Calculated properties

MEAM (force field) run on hcp palladium finished: elastic constant C44 = 40.24 GPa